Calculated properties

At the MACE-MPA-0 (machine-learned potential) level, Cl substituting for S in Ge6SSeTe4 (P3m1) (1 in 4) (remark: doubtful: it includes the strain energy of another functional's geometry) shows a substitution energy E_sub of -0.6 eV.

At the HSE level, a neutral fluorine interstitial in trigonal IrRuSrO6 (P312, No. 149) (27-atom cell) (remark: doubtful) shows a calculated widest DOS gap near the Fermi level E_F of 0.810 eV, a calculated HOMO-LUMO gap of 0.000 eV, a cell spin magnetic moment of 4 μ_B and a largest atomic spin magnetic moment of 1.890 μ_B.

According to GGA-PBEsol, a neutral gallium vacancy defect (5-fold site) in tetragonal Ga6Nd (P4/nbm, No. 125) (28-atom cell) has a D(E) averaged from about 0.4 eV below to about 0.4 eV above E_F of 1.303 states/eV per atom, a spin polarization near E_F of 72.28 %, a cell spin magnetic moment of 13.89 μ_B and a largest atomic spin magnetic moment of 3.091 μ_B.

At the r²SCAN level, tetragonal GaIn2Mg (110) (I-4m2, No. 119) (8.8 Å film) shows a surface energy per unit area of 0.6 J/m².

According to r²SCAN, a substitutional carbon impurity at the nitrogen site (site 2 of 3) in monoclinic Al4N3P (Pm, No. 6) (1 in 12) has a unit-cell parameter a of 5.344 Å, a unit cell dimension b of 3.207 Å, a c-axis length of 5.833 Å, an average distance from the dopant site to its 4 nearest neighbors of 1.916 Å and a change in average atomic volume of 0.405 %.

According to r²SCAN, a neutral Ti vacancy in TiTaCo3Cu (R3m) (24-atom cell, from the pure elements) has an E_f of 1.4 eV.

At the PET-OMat-S (machine-learned potential) level, hexagonal AlIn2As3 (10-10) (P63mc, No. 186) (3.6 Å film) shows a surface energy per unit area of 0.4 J/m².

At the GGA-PBEsol level, Ca9TeSe2C9 (P-62m) shows a B_0 of 61 GPa.